Calculated properties

| Crystal | System | Theory | Remark | Theoretical mean energy of the minority-spin Sn p level in the gap (above the valence band edge) [eV] | Theoretical bottom of the minority-spin Sn p level in the gap (above the valence band edge) [eV] | Theoretical top of the minority-spin Sn p level in the gap (above the valence band edge) [eV] | Filling of the minority-spin Sn p level in the gap [%] | Share on Sn of the minority-spin Sn p level in the gap [%] |
|---|---|---|---|---|---|---|---|---|
| Sn-substituted GaN (P63mc, N-site dopant fraction 6.25%, dopant concentration 2.7×10²¹ cm⁻³) | neutral dopants in a periodic supercell, undoped r2SCAN lattice parameters, without SOC | TASK on r2SCAN geometries | not checked against measurements | 1.41 | 0.90 | 1.99 | 100 | 35 |